{"formula": "TaRu2Al", "sg": "P4/mmm", "xc": "PET-OMAD-S (machine-learned potential)", "remark": "without LO-TO splitting", "top optical phonon [cm⁻¹]": 366}
{"formula": "Sr2AgAuBi2", "sg": "P-6m2", "xc": "PET-OMAD-S (machine-learned potential)", "remark": "without LO-TO splitting", "top optical phonon [cm⁻¹]": 144}
{"formula": "Ta2NbSi6", "sg": "C222", "xc": "PBE", "remark": "without LO-TO splitting", "top optical phonon [cm⁻¹]": 397}
{"formula": "Al4C2Si", "sg": "R-3m", "xc": "PBE", "remark": "without LO-TO splitting", "top optical phonon [cm⁻¹]": 804}
{"formula": "In4GaAlN6", "sg": "Cm", "xc": "MACE-MPA-0 (machine-learned potential)", "remark": "without LO-TO splitting", "top optical phonon [cm⁻¹]": 631}
{"formula": "Al5P3As2", "sg": "R3m", "xc": "PBEsol", "remark": "without LO-TO splitting", "top optical phonon [cm⁻¹]": 452}
{"formula": "HfWO4", "sg": "P2_1", "xc": "SevenNet-0 (machine-learned potential)", "remark": "without LO-TO splitting", "top optical phonon [cm⁻¹]": 600}
{"formula": "In2SeS", "sg": "Pmn21", "xc": "PET-OMat-S (machine-learned potential)", "remark": "without LO-TO splitting", "top optical phonon [cm⁻¹]": 293}
{"formula": "NbSeSBr2", "sg": "P-1", "xc": "PET-OMat-S+D3(BJ) (machine-learned potential)", "remark": "without LO-TO splitting", "top optical phonon [cm⁻¹]": 467}
{"formula": "Ge5C3", "sg": "Cm", "xc": "PET-OMat-S (machine-learned potential)", "remark": "without LO-TO splitting", "top optical phonon [cm⁻¹]": 923}
{"formula": "Pb3SSeTe", "sg": "I4mm", "xc": "PBEsol", "remark": "without LO-TO splitting", "top optical phonon [cm⁻¹]": 181}
{"formula": "In2PSb", "sg": "R-3m", "xc": "MACE-MPA-0 (machine-learned potential)", "remark": "without LO-TO splitting", "top optical phonon [cm⁻¹]": 160}
{"formula": "SnGeSb4Se8", "sg": "Cm", "xc": "PET-OMat-S+D3(BJ) (machine-learned potential)", "remark": "without LO-TO splitting", "top optical phonon [cm⁻¹]": 210}
{"formula": "Ba2MnO3", "sg": "C2/c", "xc": "rigid-ion Morse (force field)", "remark": "not the ground state; without LO-TO splitting", "top optical phonon [cm⁻¹]": 629}
{"formula": "Zn5Se2Te3", "sg": "R3m", "xc": "Stillinger-Weber (force field)", "remark": "without LO-TO splitting", "top optical phonon [cm⁻¹]": 317}
{"formula": "Co2Ag", "sg": "I4/mmm", "xc": "PBEsol", "remark": "without LO-TO splitting", "top optical phonon [cm⁻¹]": 265}
{"formula": "RuFe2Pd", "sg": "P4/mmm", "xc": "MACE-MPA-0 (machine-learned potential)", "remark": "not the ground state; without LO-TO splitting", "top optical phonon [cm⁻¹]": 210}
{"formula": "GeSb2Se2Te2", "sg": "R3m", "xc": "LDA", "remark": "without LO-TO splitting", "top optical phonon [cm⁻¹]": 191}
{"formula": "Cd3HgSeTe3", "sg": "R3m", "xc": "Stillinger-Weber (force field)", "remark": "without LO-TO splitting", "top optical phonon [cm⁻¹]": 235}
{"formula": "TiWAl4", "sg": "Amm2", "xc": "EAM (force field)", "remark": "without LO-TO splitting", "top optical phonon [cm⁻¹]": 283}
{"formula": "CrPtTe2", "sg": "P-3m1", "xc": "PBEsol", "remark": "without LO-TO splitting", "top optical phonon [cm⁻¹]": 208}
{"formula": "GaAl4AsSb4", "sg": "P1", "xc": "PET-OMat-S+D3(BJ) (machine-learned potential)", "remark": "without LO-TO splitting", "top optical phonon [cm⁻¹]": 345}
{"formula": "CoNiAl2", "sg": "Pmc21", "xc": "PET-OMat-S (machine-learned potential)", "remark": "without LO-TO splitting", "top optical phonon [cm⁻¹]": 404}
{"formula": "RhCo4", "sg": "I4/m", "xc": "PET-OMat-S (machine-learned potential)", "remark": "without LO-TO splitting", "top optical phonon [cm⁻¹]": 225}
{"formula": "ZrTiSi2", "sg": "P2_1/m", "xc": "PBEsol", "remark": "without LO-TO splitting", "top optical phonon [cm⁻¹]": 428}
{"formula": "Cd2ZnTe3", "sg": "Cmc2_1", "xc": "bond-order (force field)", "remark": "without LO-TO splitting", "top optical phonon [cm⁻¹]": 232}
{"formula": "Ni2Cu5", "sg": "R-3m", "xc": "PET-OMat-S (machine-learned potential)", "remark": "without LO-TO splitting", "top optical phonon [cm⁻¹]": 279}
{"formula": "MgCoF4", "sg": "Cmmm", "xc": "PET-OMat-S (machine-learned potential)", "remark": "without LO-TO splitting", "top optical phonon [cm⁻¹]": 487}
{"formula": "Zn2PI", "sg": "R3m", "xc": "PBE+D3(BJ)", "remark": "without LO-TO splitting", "top optical phonon [cm⁻¹]": 351}
{"formula": "InGaSb2", "sg": "P3m1", "xc": "PBEsol", "remark": "without LO-TO splitting", "top optical phonon [cm⁻¹]": 207}
{"formula": "PtCuAl3", "sg": "P3m1", "xc": "EAM (force field)", "remark": "doubtful: it relaxed to a cell whose proportions differ from the given one's by over 8%; without LO-TO splitting", "top optical phonon [cm⁻¹]": 332}
{"formula": "ScSbSe2Te", "sg": "R3m", "xc": "PBE+D3(BJ)", "remark": "without LO-TO splitting", "top optical phonon [cm⁻¹]": 255}